DFT results

Q: What does rSCAN give for LiBSe2 [I-42d] (under uniaxial strain of -1.5% in the [001] direction, other dimensions fixed)?
A: The absorption edge at α = 10 μm⁻¹ is 4.180 eV, the optical reflectance for 589 nm light is 20.07 %, the RI at 589 nm is 2.623, the Im(ñ) at 589 nm is 0.000, the RI at 193 nm is 2.669 and the Im(ñ) at 193 nm is 2.465.

Q: What does vdW-DF-C09 give for lithium cyanide [Cc] (under 0.5 GPa pressure)?
A: The calculated direct gap Eg,dir is 4.846 eV.

Task: estimate the LDA result for Rb2PbTe2 [Ibam].
Answer: calculated direct gap Eg,dir 1.458 eV

Q: What does WC give for Zr6CuBi2 [P-62m]?
A: The density of states within about 0.2 eV of the Fermi energy is 0.846 states/eV per atom.